## VHfBa₂S₆ (space group P-3m1, no. 164)
GGA-PBE results
magnetic moment per atom: 0.07 μB/atom

## MnHgSeTe (space group R-3m, no. 166)
LDA results
magnetic moment per atom: 0.58 μB/atom

## Heusler MnRh₂Si
GGA-PBE results
magnetic moment per atom: 1.17 μB/atom

## Fe₂KAs₂ (space group I4/mmm, no. 139)
r²SCAN results
magnetic moment per atom: 0.46 μB/atom

## MnW (space group Cmmm, no. 65)
WC results
magnetic moment per atom: 0.67 μB/atom

## Fe₇La₂Ba₄O₁₅ (space group Cmmm, no. 65)
PBE+U results
magnetic moment per atom: 1.07 μB/atom

## DyBi2O4F (space group P4/mmm)
GGA-PBE results
magnetic moment per atom: 0.63 μB/atom

## Mn₄Ni₃SrO₁₂ (space group Im-3, no. 204)
r²SCAN results
magnetic moment per atom: 0.90 μB/atom

## V₃KF₁₀ (space group P6₃mc, no. 186)
r²SCAN results
magnetic moment per atom: 0.43 μB/atom

## NbMnAs₂ (space group P-3m1, no. 164), under biaxial strain of +1% in the (0001) plane
LDA results
magnetic moment per atom: 0.53 μB/atom

## TaCr₃Ag₂O₈ (space group P6₃mc, no. 186)
r²SCAN results
magnetic moment per atom: 0.64 μB/atom

## BiMnNi2O6 (space group R3)
r²SCAN results
magnetic moment per atom: 0.20 μB/atom

## ReMgSrBaO₆ (space group F-43m, no. 216), [001] axis strained uniaxially by -1.5%
PW91 results
magnetic moment per atom: 0.10 μB/atom

## Co₆PtMn (space group P4/mmm, no. 123), constrained to the MnFeCo₆ lattice
LDA results
remark: doubtful
magnetic moment per atom: 0.03 μB/atom

## Cu₂Ni₄Sr₂P₅ (space group I4/mmm, no. 139)
GGA-PBE results
magnetic moment per atom: 0.00 μB/atom

## NiClI (space group R3m, no. 160), P = 1 GPa
LDA results
magnetic moment per atom: 0.56 μB/atom

## Au₅Eu₂C₄ (space group Fmmm, no. 69)
PBE+U results
magnetic moment per atom: 1.28 μB/atom

## VWO₄ (space group I-4m2, no. 119), constrained to the TiVO₄ lattice
optB88-vdW results
magnetic moment per atom: 0.41 μB/atom

## fcc Fe (space group Fm-3m)
GGA-PBE results
remark: not the ground state
magnetic moment per atom: 1.03 μB/atom
expt.: Fe (fcc, Fm-3m): saturation moment per atom 2.5 μB (film, metastable fcc, epitaxial, high-spin, lattice constant 3.65 A)

## MnCrCd₂F₁₀ (space group P2₁/c, no. 14)
PBE+U results
magnetic moment per atom: 0.50 μB/atom

## Cr₂PBr₂I (space group Pmm2, no. 25)
rev-vdW-DF2 results
magnetic moment per atom: 1.00 μB/atom

## Sr3B2Cr3O12 (space group P-62m)
r²SCAN results
magnetic moment per atom: 0.30 μB/atom

## IrMnSi (space group Pnma, no. 62)
GGA-PBE results
magnetic moment per atom: 1.18 μB/atom

## Ti3VO8 (space group Cmmm), started as Cmmm (form 1)
HSE results
magnetic moment per atom: 0.08 μB/atom

## Cu2FeSnS4 (space group Fmm2), +1.5% uniaxial strain along [100], other dimensions held
PBE0 results
magnetic moment per atom: 0.00 μB/atom

## MgCoF₄ (space group Cmmm, no. 65)
GGA-PBE results
magnetic moment per atom: 0.50 μB/atom

## Mn4Fe3AgO12 (space group Im-3)
r²SCAN results
magnetic moment per atom: 0.05 μB/atom

## MnFePt6 (space group P4/mmm), -0.8% biaxial strain in the (100) plane
SCAN results
magnetic moment per atom: 1.15 μB/atom

## LaMnPO (space group P4/nmm), at 4 GPa
GGA-PBEsol results
remark: doubtful
magnetic moment per atom: 0.29 μB/atom

## VLiI₄, nanosheet
GGA-PBE results
remark: not the ground state
magnetic moment per atom: 0.00 μB/atom

## NbVO₄ (space group Pmmm, no. 47), under biaxial strain of +0.5% in the (001) plane
GGA-PBE results
magnetic moment per atom: 0.28 μB/atom

## MnSiSb₂ (space group P3m1, no. 156), under biaxial strain of -1.5% in the (0001) plane
LDA results
magnetic moment per atom: 0.76 μB/atom